Calculations on MoO2Cl2 adsorbed on bare WC(0001) with W termination (surface cell area 0.88 nm², p = 10 Pa) with transition-state theory on rev-vdW-DF2//r2SCAN+rVV10 (remark: not checked against measurements; a bond of the adsorbed molecule is much longer than in the gas; a lower, reacted state exists; a structure isn't fully relaxed) yield a log10(equilibrium coverage) of the molecularly adsorbed species at 250 °C, as a fraction of sites and with reactions neglected of 0.0. Calculations on MoO2Cl2 adsorbed on a full inhibitor layer of aniline (bound by aniline → C6H6N* + ½ H2; 3.0 per nm²), less one molecule per cell, on bare Rh(111) (0.99 nm² cell) with transition-state theory on rev-vdW-DF2//r2SCAN+rVV10 (remark: not checked against measurements; its electronic state is in doubt; r2SCAN+rVV10's magnetism here may be an artefact; with estimated vibrations) yield an Arrhenius parameter Ea of molecular desorption at 400 °C of 2.19 eV, a base-10 logarithm of the rate constant for desorption of the intact molecule in s⁻¹ at 250 °C of -4.0, a base-10 logarithm of the rate constant for desorption of the intact molecule in s⁻¹ at 400 °C of 0.7 and a base-10 logarithm of the rate constant for desorption of the intact molecule in s⁻¹ at 550 °C of 3.6. Calculations on a full inhibitor layer of (dimethylamino)dimethyl(3,3,3-trifluoropropyl)silane (bound by SiMe2(C2H4CF3)(NMe2) → SiC7H15NF3* + ½ H2) on clean TiN(100) surface (in-plane cell area 1.78 nm², areal density of 1.7 molecules/nm²) with r2SCAN+rVV10 (remark: this layer may not form) yield an average carbon–titanium distance for the bonds that attach the adsorbate to the surface of 2.21 Å, an average nitrogen–titanium distance for the bonds that attach the adsorbate to the surface of 2.44 Å, a mean fragment charge (Bader) for the largest adsorbed piece of a molecule of -0.62 e and a Δμ per cell vs. the uninhibited surface (positive for positive end outward) of -0.30 e Å. With rev-vdW-DF2//r2SCAN+rVV10, we obtain for the reaction RuCp2 → Ru(C5H5)* + C5H5* (opening one of the surface's Si-O bonds; RuCp2 = bis(cyclopentadienyl)ruthenium) on SiO₂ (amorphous, dried, strained exposed Si, 1.4 free OH/nm²) (1.45 nm² surface unit cell) (remark: r2SCAN+rVV10 missed its lab check on barriers; an unconfirmed saddle; one patch of a glass that a learned potential made; the slab has a lower form) an activation barrier from the adsorbed state of 1.17 eV and an ETS − E(separated reactants) of 0.43 eV. With transition-state theory on rev-vdW-DF2//r2SCAN+rVV10, we obtain for the reaction [C6H5N]H* + Y(MeCp)3 → [C6H5N]Y(MeCp)2* + MeCpH (Y(MeCp)3 = tris(methylcyclopentadienyl)yttrium) at a full inhibitor layer of aniline (bound by aniline → C6H6N* + ½ H2; 2.7 per nm²) on bare W(110) (1.48 nm² cell, gas at 10 Pa) (remark: not checked against measurements; with estimated vibrations) a log10(net TOF / s⁻¹) at 150 °C, without competing reactions of -12.4, a log10(net TOF / s⁻¹) at 250 °C, without competing reactions of -10.6 and a log10(net TOF / s⁻¹) at 350 °C, without competing reactions of -9.3. With transition-state theory on optB88-vdW//r2SCAN+rVV10, we obtain for the reaction Hf(OiPr)4 → C12H27HfO4* + H* (by C-H scission; Hf(OiPr)4 = tetraisopropoxohafnium) at a full inhibitor layer of acetic acid (bound by AcOH → C2H3O2* + ½ H2; 6.7 per nm²) on clean Cu(111) (surface cell area 1.48 nm², p = 10 Pa) (remark: not checked against measurements; the inhibitors move aside, over an unknown barrier; with estimated vibrations) an activation energy of the reaction from the adsorbed state, from the local Arrhenius slope at 250 °C of 2.74 eV, a decadic logarithm of the rate coefficient in s⁻¹ for reaction out of the adsorbed state at 250 °C of -13.9 and a log10 of the reaction probability per impingement at T = 250 °C of -24.6. Calculations on the reaction O-H* + MoCl5 → O-MoCl4* + HCl at a full inhibitor layer of ethanol (bound by EtOH + OH* → C2H5O* + H2O; 4.7 per nm²), less one molecule per cell, on a-Ta₂O₅ (4.7 OH/nm²) (surface cell area 1.27 nm², p = 10 Pa) with transition-state theory on rev-vdW-DF2//r2SCAN+rVV10 (remark: not checked against measurements; a surface atom is drawn up, over an unknown barrier; from a constrained structure, not a true saddle; one patch of a glass that a learned potential made; the inhibitors move aside, over an unknown barrier; the slab has a lower form; the top may be a constrained point on the way into the layer; with estimated vibrations) yield a log10(net TOF / s⁻¹) at 250 °C, without competing reactions of 0.3, a log10(net TOF / s⁻¹) at 400 °C, without competing reactions of 0.4 and a log10(net TOF / s⁻¹) at 550 °C, without competing reactions of 0.5. Calculations on the reaction butanal → butanal* (bound by its C and its O, with one of the surface's OH pulled off it and onto the C in the product's settled form) on a-Al₂O₃ (7.2 OH/nm²) (1.11 nm² surface unit cell) with optB88-vdW//r2SCAN+rVV10 (remark: r2SCAN+rVV10 missed its lab check on barriers; one patch of a glass that a learned potential made; the slab has a lower form) yield an ETS − E(separated reactants) of 0.26 eV. Calculations on the reaction O-H* + Hf(NMe2)4 → O-Hf(NMe2)3* + HNMe2 (Hf(NMe2)4 = tetrakis(dimethylamido)hafnium) at a full inhibitor layer of p-toluidine (bound by toluidine + OH* → C7H8N* + H2O; 4.2 per nm²), less one molecule per cell, on a-HfO₂ (6.7 OH/nm²) (surface cell area 1.19 nm², p = 10 Pa) with transition-state theory on rev-vdW-DF2//r2SCAN+rVV10 (remark: not checked against measurements; from a constrained structure, not a true saddle; one patch of a glass that a learned potential made; with estimated vibrations) yield a decadic logarithm of the rate coefficient in s⁻¹ for reaction out of the adsorbed state at 250 °C of -19.0. Calculations on the reaction Ru(tmm)(CO)3 → Ru(tmm)(CO)2* + CO (Ru(tmm)(CO)3 = tricarbonyl(trimethylenemethane)ruthenium) at a full inhibitor layer of butanethiol (bound by BuSH + OH* → C4H9S* + H2O; 5.7 per nm²), less one molecule per cell, on OH-covered wurtzite CoO(0001) (5.7 bridging OH/nm²) as a model for the native oxide on Co (surface cell area 1.40 nm², p = 10 Pa) with transition-state theory on r2SCAN+rVV10 (remark: not checked against measurements; a higher saddle may lie on the way; other bonds change too; with estimated vibrations) yield a log10(net TOF / s⁻¹) at 150 °C, without competing reactions of -33.0, a log10(net TOF / s⁻¹) at 250 °C, without competing reactions of -26.8 and a log10(net TOF / s⁻¹) at 350 °C, without competing reactions of -22.6. With r2SCAN+rVV10, we obtain for an inhibitor layer of butanethiol (bound by BuSH → C4H9S* + ½ H2) on clean Ir(111) (in-plane cell area 1.59 nm², areal density of 0.6 molecules/nm²) an average sulfur–iridium distance for the bonds that attach the adsorbate to the surface of 2.27 Å, a mean fragment charge (Bader) for the largest adsorbed piece of a molecule of -0.02 e and a Δμ per cell vs. the uninhibited surface (positive for positive end outward) of 0.79 e Å. Calculations on the reaction C4H9S* → C4H9* + S* at a full inhibitor layer of butanethiol (bound by BuSH → C4H9S* + ½ H2; 6.5 per nm²) on clean NiAl(110) surface (0.92 nm² surface unit cell) with r2SCAN+rVV10 (remark: this method missed its lab check on layers' densities and losses; the products may lie far above their lowest places) yield a reaction energy excluding product desorption of 0.70 eV.